First-principles data

Calculations on Mn$_{3}$InC [Pm-3m] with DFT-r2SCAN yield a heat of formation of -0.1 eV atom⁻¹.

Calculations on Li2NiN [P-3m1] with DFT-r2SCAN yield a heat of formation of -0.4 eV atom⁻¹.

With DFT-r2SCAN, we obtain for LaSi2N3 [Pnma] (no spin) a heat of formation of -1.4 eV atom⁻¹.

Calculations on Mn$_{2}$AlSn$_{3}$Si$_{3}$ [I4mm] with DFT-r2SCAN yield a heat of formation of 0.0 eV atom⁻¹.

With DFT-r2SCAN, we obtain for HfMn$_{2}$Be$_{3}$ [P6/mmm] a heat of formation of -0.1 eV atom⁻¹.

Calculations on KGaO2 [I-42d] with DFT-r2SCAN yield a heat of formation of -2.0 eV atom⁻¹.

Calculations on Y$_{3}$NiO$_{6}$ [Pbam] with r2SCAN+U yield a heat of formation of -3.1 eV atom⁻¹.

With optB86b-vdW, we obtain for Cu2GeSb2S6 [Cmc21] (no spin) a heat of formation of -0.2 eV atom⁻¹.

Calculations on BaCaSn$_{2}$Sb$_{4}$ [P2$_{1}$/m] with DFT-r2SCAN yield a heat of formation of -0.6 eV atom⁻¹.

Calculations on Sr3O2(SO4) [C2/m] with DFT-r2SCAN yield a heat of formation of -2.6 eV atom⁻¹.

With r2SCAN+rVV10, we obtain for ScP$_{3}$N$_{6}$ [Pca2$_{1}$] (no spin) a heat of formation of -1.0 eV atom⁻¹.

With DFT-r2SCAN, we obtain for LaCo$_{2}$ [I4$_{1}$/amd] a heat of formation of 0.1 eV atom⁻¹.

Calculations on Be3Sb2P4 [P21/m] with r2SCAN+rVV10 yield a heat of formation of -0.2 eV atom⁻¹.

Calculations on cubic perovskite BaIrO$_{3}$ with DFT-r2SCAN yield a heat of formation of -1.7 eV atom⁻¹.

Calculations on Cs$_{3}$MgInSn$_{3}$ [P2$_{1}$2$_{1}$2$_{1}$] with HSEsol yield a heat of formation of -0.3 eV atom⁻¹.

Calculations on 1T-TiSe$_{2}$ with r2SCAN+rVV10 yield a heat of formation of -1.3 eV atom⁻¹.

Calculations on Nb$_{3}$V$_{2}$Mn$_{7}$ [P4/mmm] with DFT-r2SCAN yield a heat of formation of -0.1 eV atom⁻¹.

Calculations on Nb$_{3}$Mo$_{2}$C [P2$_{1}$/m] with DFT-r2SCAN yield a heat of formation of -0.3 eV atom⁻¹.

With r2SCAN+rVV10, we obtain for MgSn$_{2}$As$_{2}$ [C2] (no spin) a heat of formation of -0.3 eV atom⁻¹.

With DFT-r2SCAN, we obtain for Sc$_{3}$B$_{4}$C [Cm] a heat of formation of -0.8 eV atom⁻¹.

Calculations on Sr2YFe3O8 [P4/mmm] with r2SCAN+U yield a heat of formation of -2.6 eV atom⁻¹.

With r2SCAN+rVV10, we obtain for Hf3MoAs6 [Pmc21] a heat of formation of -0.8 eV atom⁻¹.

With r2SCAN+U, we obtain for Ca$_{5}$MgFe$_{4}$(CO$_{2}$)$_{2}$(CO$_{3}$)$_{12}$ [P1] a heat of formation of -2.0 eV atom⁻¹.

Calculations on Ti8Ta6N11 [R-3m] with DFT-r2SCAN yield a heat of formation of -1.6 eV atom⁻¹.

Calculations on Ca3SiSe5 [Pnma] with DFT-r2SCAN yield a heat of formation of -1.6 eV atom⁻¹.

Calculations on Sr$_{5}$GeP$_{2}$ [Pnma] with DFT-HSE06 yield a heat of formation of -0.9 eV atom⁻¹.

Calculations on CsK$_{6}$NaGe$_{4}$Si$_{4}$ [Pbca] with DFT-r2SCAN yield a heat of formation of -0.2 eV atom⁻¹.

With DFT-r2SCAN, we obtain for Mn$_{4}$Zn [I4/m] a heat of formation of -0.1 eV atom⁻¹.

With r2SCAN+U, we obtain for AgCuFeO$_{2}$ClF [P4/nmm] a heat of formation of -1.2 eV atom⁻¹.

Calculations on Cr$_{3}$SiTe$_{4}$ [P6/mmm] (no spin) with DFT-r2SCAN yield a heat of formation of 0.3 eV atom⁻¹.

Calculations on InOsO$_{4}$ [P-42$_{1}$m] with DFT-r2SCAN yield a heat of formation of -1.4 eV atom⁻¹.

Calculations on Co2PdZn2 [P4/mmm] with DFT-r2SCAN yield a heat of formation of -0.2 eV atom⁻¹.